Calculated properties

Within HSE06 on r²SCAN geometries, an O atom (bonded to 2 In and 1 Ga; to 2 In and 2 Ga without the defect; 2.76 Å from the defect) at an O vacancy (charge 0; the missing O was bonded to 3 In and 1 Ga; nearest metals In at 1.6 Å, In at 2.0 Å, Ga at 2.4 Å, In at 2.4 Å and In at 3.7 Å) in amorphous In-Ga mixed oxide with a molar In-to-Ga ratio of 1:1 (remark: such values missed their lab check; a learned potential made the glass) is found to have a quadrupole coupling C_Q of ¹⁷O of 5.64 MHz. Within optB88-vdW//rev-vdW-DF2, the reaction HfCpCl3* → HfCpCl2* + Cl* on Si-terminated HfSi(210) (axes b < c < a) (remark: this method puts whole depositions too far uphill) is found to have a reaction energy (each species adsorbed separately) of -0.34 eV. Within r²SCAN on HSE06 geometries, Ru on Si's site in 4H-SiC in P63mc (4H polytype, charge -1, spin 1/2, on the hexagonal site of Si, about Cs symmetry, nucleus: Si with 4 C at 1.87 to 1.90 Å, 3.09 Å from the atom with the most spin, mean of 2 alike) is found to have a net spin on the atom (in its Voronoi cell) of 0.008 electrons. Within r²SCAN+rVV10, polar orthorhombic (Pca21) HfO$_{2}$ with Mg on 3.12% of the cation sites and Mo on 3.12% of the cation sites (stress-free, one quasi-random Hf30MgMoO64 cell, single domain, axis 1 the long one and 3 along the polarization as counted from fluorite) (remark: not checked against measurements) is found to have a piezoelectric constant e33 of -1.47 C/m², a piezoelectric constant e31 of -2.06 C/m², a piezoelectric constant e32 of -1.58 C/m², a piezoelectric constant e15 of -0.31 C/m² and a piezoelectric constant e24 of 0.66 C/m². A Ga atom (neighbours O at 1.84, 1.85 and 1.97 Å; H at 1.56 Å; nearest metal Zn at 3.06 Å; 1.56 Å from the defect) at interstitial H (charge -1; as H on metal; nearest metals Ga at 1.6 Å, Ga at 2.0 Å, Ga at 2.5 Å, Ga at 3.1 Å and Zn at 3.4 Å) in amorphous Ga-Zn mixed oxide with a molar Ga-to-Zn ratio of 2:1 was studied in HSE06 ΔSCF on r²SCAN geometries (remark: not checked against measurements; a learned potential made the glass; usually not the lowest form at this charge; without the cell's charged background, about 0.2 eV higher per unit of positive charge), where its core-level Ga 2p binding-energy shift (relative to its element's mean in the defect-free film) equals 0.23 eV. the aqueous cleavage of the Ge-Ge bond of Ge(OGeH3)2(GeH3)-GeH3 (a cluster model of germanium under its native oxide) by HF (3 further explicit waters, etchant at 1 mol/L, associative path) was studied in ωB97M-V/SMD//B3LYP-D4 (remark: this method missed its lab check; rough, as its top isn't a saddle; ωB97M-V's barriers for Ge and SiGe are far above those from measured etch rates), where its gas-phase electronic part of the Gibbs energy barrier at 25 °C equals 105.3 kJ/mol, its continuum solvation part of the Gibbs energy barrier at 25 °C equals -41.0 kJ/mol, its zero-point part of the Gibbs energy barrier at 25 °C equals 4.9 kJ/mol, its thermal enthalpy part of the Gibbs energy barrier at 25 °C equals -1.4 kJ/mol and its entropic (-TΔS) part of the Gibbs energy barrier at 25 °C equals 56.1 kJ/mol. An In atom (bonded to 6 O; 3.59 Å from the defect) at an O vacancy holding one H (charge +1; as H on metal; the missing O was bonded to 2 In and 1 Ga; nearest metals Ga at 1.9 Å, In at 2.7 Å, Ga at 3.0 Å, Ga at 3.2 Å and In at 3.2 Å) in amorphous In-Ga mixed oxide with a molar In-to-Ga ratio of 1:2 was studied in LAK on r²SCAN geometries (remark: such values missed their lab check, which had only other elements; a learned potential made the glass), where its quadrupole coupling C_Q of ¹¹⁵In equals -185 MHz. gaseous InMeF (name: fluoro(methyl)indium) was studied in binary-encounter-Bethe (BEB) theory on G0W0 levels//ωB97X-D3(BJ) (remark: not checked against measurements), where its total electron-impact ionization cross section at 10 eV equals 0.191 Å², its total electron-impact ionization cross section at 12 eV equals 0.470 Å², its total electron-impact ionization cross section at 15 eV equals 1.24 Å², its total electron-impact ionization cross section at 20 eV equals 3.01 Å², its total electron-impact ionization cross section at 30 eV equals 5.53 Å² and its total electron-impact ionization cross section at 50 eV equals 7.97 Å². Within r²SCAN, In2O3 (Ia-3) with F on 1.04% of the O sites (4.8×10²⁰ cm⁻³) (periodic array of neutral dopants, at the undoped r2SCAN lattice, no spin-orbit coupling) (remark: the same calculation in HSE06 missed its lab check) is found to have a rise of the absorption edge (undoped host with as many electrons in rigid bands) of 0.854 eV, an optical effective mass (undoped host with as many electrons in rigid bands) of 0.329 m_e and a unscreened plasma energy (undoped host with as many electrons in rigid bands) of 1.41 eV. An O atom (of a hydroxyl; neighbours Zn at 1.88 Å (which has 4 O), Zn at 1.97 Å (5 O); H at 0.972 Å; 0.97 Å from the defect) at interstitial H (charge +1; as a hydroxyl; nearest metals Zn at 2.3 Å, Zn at 2.5 Å, Zn at 2.8 Å, Ga at 3.1 Å and Zn at 3.1 Å) in a-InGaZnO (In:Ga:Zn = 3:1:2) was studied in r²SCAN ΔSCF (remark: a learned potential made the glass; without the cell's charged background, about 0.2 eV higher per unit of positive charge), where its core-level O 1s binding-energy shift (relative to its element's mean in the defect-free film) equals 1.38 eV. Within PBEsol on HSE06 geometries, a F$_{\mathrm{O}}$-Nb$_{\mathrm{Zr}}$ pair in monoclinic zirconia (charge 0, spin 1, on the O site with 3 Zr at a mean 2.09 Å, about C1 symmetry, nucleus: Nb with 6 O at 2.09 to 2.28 Å and 1 F at 2.22 Å, part of the defect and with the most spin) (remark: transition-metal guests' couplings missed their lab check; the orbital term is left out, and may be large) is found to have an axial ⁹³Nb hyperfine coupling b (A∥ = a + 2b) of -23.7 MHz. an extra Mg atom in amorphous CaMgSi2O6 (charge +2, Fermi level at mid-gap, mean over cells' lowest sites) was studied in HSE06 on r²SCAN geometries (remark: not checked against measurements; a learned potential made the glass), where its solution energy (against a free Mg atom) equals -4.49 eV. Within DD-PBE0 on HSE06 geometries, Li on Ga's site next to Sc on Ga's site in wurtzite GaN in P63mc (charge -1, spin 1/2, about C1 symmetry) is found to have a net spin on all the Ga atoms of -0.01 electrons, a net spin on all the Li atoms of 0.02 electrons, a net spin on all the N atoms of 0.99 electrons and a net spin on all the Sc atoms of 0.00 electrons. Within harmonic transition-state theory on r²SCAN+rVV10//rev-vdW-DF2, the reaction Ni(CO)$_{4}$* → Ni(CO)$_{3}$* + CO* on Ni-terminated δ-Ni$_{2}$Si(100) (axes b < a < c) (remark: the same calculation in rev-vdW-DF2 missed its lab check on barriers; it probably has a faster way to split; no saddle, as the path falls straight to the products) is found to have a log10 of the forward rate constant in s⁻¹ (200 °C) of 12.8, a log10 of the forward rate constant in s⁻¹ (300 °C) of 12.6, a log10 of the forward rate constant in s⁻¹ (400 °C) of 12.5, a log10 of the backward rate constant in s⁻¹ (300 °C, per site at unit coverages) of -6.1 and a log10 of the reaction probability per collision from the gas (300 °C) of 0.0. Na migration by the vacancy mechanism in ZrC in Fm-3m (on Zr's site, paired with a vacancy of Zr) was studied in r²SCAN (remark: this method missed its lab check), where its activation energy of diffusion at a fixed vacancy concentration equals 2.64 eV. monoclinic (P21/c) ZrO2 with Er on 6.25% of the cation sites and compensating vacancies on 1.56% of the O sites (clamped to the polar phase's (001) plane at +2% biaxial strain, in its own lowest orientation, one quasi-random Zr30Er2O63 cell) was studied in LDA (remark: not checked against measurements), where its energy relative to the polar Pca21 film equals -63.2 meV per formula unit. An O atom (bonded to 3 In and 1 Zn; 3.89 Å from the defect) at interstitial H (charge -1; as H on metal; nearest metals In at 1.8 Å, In at 1.9 Å, Zn at 2.9 Å, Zn at 3.0 Å and Zn at 3.2 Å) in amorphous In-Zn mixed oxide with a molar In-to-Zn ratio of 1:1 was studied in HSE06 on r²SCAN geometries (remark: such values missed their lab check; a learned potential made the glass; usually not the lowest form at this charge), where its quadrupole coupling C_Q of ¹⁷O equals 2.70 MHz. Within GGA-PBEsol, HfO$_{2}$:Er (Pca2₁, 6.25% cation-site substitution, 1.56% of O sites vacant for charge balance) (clamped to the polar phase's (001) plane at -2% biaxial strain, in its own lowest orientation, one quasi-random Hf30Er2O63 cell) (remark: not checked against measurements) is found to have a shortest edge of the pseudocubic cell of 4.931 Å, a middle edge of the pseudocubic cell of 5.135 Å and a longest edge of the pseudocubic cell of 5.262 Å. Within PBEsol on HSE06 geometries, interstitial H (charge +1; 1.3 Å into the Si from the interface; nearest its centre are H at 0.0 Å, Si at 1.6 Å and Si at 1.6 Å) in a stack of Si(110)–SiO$_{2}$ interface (remark: atoms' shifts narrowly missed their lab check; one small model of the interface) is found to have an initial-state Si 2p binding-energy shift caused by the defect (one atom 3.3 Å from the defect's centre) of 0.55 eV, an initial-state Si 2p binding-energy shift caused by the defect (mean over 2 atoms 3.4 Å from the defect's centre) of 0.41 eV, an initial-state O 1s binding-energy shift caused by the defect (one atom 3.5 Å from the defect's centre) of 0.47 eV, an initial-state Si 2p binding-energy shift caused by the defect (one atom 3.6 Å from the defect's centre) of 0.55 eV, an initial-state O 1s binding-energy shift caused by the defect (one atom 3.7 Å from the defect's centre) of 0.55 eV and an initial-state Si 2p binding-energy shift caused by the defect (one atom 3.7 Å from the defect's centre) of 0.37 eV. a ferroelectric o-phase (Pca21) ZrO$_{2}$ (001) layer between two grounded Ti (0001) contacts (8 cation planes thick, hcp Ti strained to fit the film, abrupt single-domain model, polarization counted from cubic fluorite) was studied in spin-polarized r²SCAN+rVV10 on geometries relaxed without spin (remark: the same calculation in r2SCAN+rVV10 missed its lab check; includes any change in the interface's bonding), where its change in the electron barrier on polarization switching (pointing away from the electrode minus toward it) equals 0.32 eV. Within RPBE on r²SCAN geometries, Ir$_{\mathrm{N}}$ in tantalum nitride (TaN) in P-62m, no. 189 (rich limits set by the pure elements or spontaneous vacancies, ignoring other compounds) (remark: not checked against measurements; may not be converged with the cell's size) is found to have a solution energy (Ta-rich, Ir from bulk Ir) of 5.15 eV and a solution energy (N-rich, Ir from bulk Ir) of 7.12 eV. Within HISS, an Au$_{\mathrm{Si}}$-Sn$_{\mathrm{Si}}$ pair in diamond cubic silicon in Fd-3m, no. 227 (net spin 2 μB at charge +1 and 1 μB at charge 0) (remark: the spin is unsure; such values missed their lab check) is found to have a relaxation energy (charge +1, from the geometry of charge 0) of 0.17 eV, a Huang Rhys factor (charge +1, from the geometry of charge 0) of 10, an effective phonon energy (charge +1, along the +1/0 configuration coordinate) of 16 meV, a relaxation energy (charge 0, from the geometry of charge +1) of 0.16 eV, a Huang Rhys factor (charge 0, from the geometry of charge +1) of 9.8 and an effective phonon energy (charge 0, along the +1/0 configuration coordinate) of 16 meV. the step CH$_{3}$CH$_{2}$I* → C$_{2}$H$_{5}$* + I* on p-cymene-precovered Ru(0001) (0.6 p-cymene/nm²) (1.59 nm² cell, cymene: p-cymene) was studied in RPBE//rev-vdW-DF2 (remark: any barrier to entering the layer is left out), where its energy of the transition state relative to the gas-phase reactant equals 0.32 eV. Within ωB97M-V//ωB97X-D3(BJ), gaseous YCl3(NCMe) (name: (acetonitrile)trichloroyttrium) (remark: not checked against measurements) is found to have an adiabatic electron affinity (the anion is rearranged) of 1.45 eV and an anion vertical detachment energy (the anion is rearranged) of 3.47 eV.